First-principles data

[GGA-PBEsol] Li2RaGeSe4 (100) surface (I-42m, tetragonal), slab thickness = 3.5 Å: conduction band minimum below the vacuum level = 3.79 eV
[r2SCAN+rVV10] PbAl2TiO6 (C2/c), (001) surface, 5.5 Å film: conduction band minimum below the vacuum level = 2.90 eV
[SOGGA] AgInGeO4 (100) surface (I-4, tetragonal), slab thickness = 10.8 Å: conduction band minimum below the vacuum level = 6.12 eV
[HSE] double perovskite Ca2AlNbO6 (010) surface, slab thickness = 8.1 Å: conduction band minimum below the vacuum level = 2.54 eV
[r²SCAN] LaOBr (lanthanum oxide bromide), (101) film, about 14 Å thick, with bismuth in place of the outermost lanthanum: conduction band minimum below the vacuum level = 2.92 eV
[rVV10] RhPoBr (C2/m, monoclinic), sheet, 1-layer: conduction band minimum below the vacuum level = 4.25 eV
[GGA-PBEsol] In2Ga3PSb4 (R3m), (11-20) surface, 4.3 Å film: conduction band minimum below the vacuum level = 3.83 eV
[r²SCAN] LaLuO3 (lanthanum lutetium oxide) (R-3, rhombohedral), (0001) surface plane, slab thickness = 10.2 Å: conduction band minimum below the vacuum level = 0.56 eV
[DFT-LDA] ScCuOS (11-20) surface (R-3m, rhombohedral), slab thickness = 9.0 Å: conduction band minimum below the vacuum level = 4.17 eV
[PBEsol+U] Y2NiF8 (C2/m), (001) surface, 8.6 Å film: conduction band minimum below the vacuum level = 2.54 eV
[HSE] copper tin bromide Cu2SnBr6, Cu_Sn (q = 0) defect in a sheet, calculated in a cell of 36 atoms: conduction band minimum below the vacuum level = 6.38 eV
[optB88-vdW] SiGe (C2/m), (001) surface, 6.7 Å film, hydrogen-capped (remark: doubtful: the cell's symmetry or starting geometry may have kept it from a lower structure): conduction band minimum below the vacuum level = 3.41 eV
[GGA-PBEsol] rhodium niobium oxide RhNbO4, (001) film, roughly 13 angstroms thick, using the ordered phase's crystallographic axes, outermost oxygen atoms replaced by selenium: conduction band minimum below the vacuum level = 5.17 eV
[r2SCAN+rVV10] iron hafnium fluoride Fe2HfF8 (I-42m, tetragonal), (110) surface plane, slab thickness = 3.5 Å (remark: doubtful: the cell isn't fully relaxed): conduction band minimum below the vacuum level = 5.65 eV
[r2SCAN+D3(BJ)] Cd2STe (Pmc21), (010) surface, 22.5 Å film: conduction band minimum below the vacuum level = 4.38 eV
[PBEsol+D3] LaBiO2Se (010) surface (P21/m, monoclinic), slab thickness = 4.1 Å: conduction band minimum below the vacuum level = 2.09 eV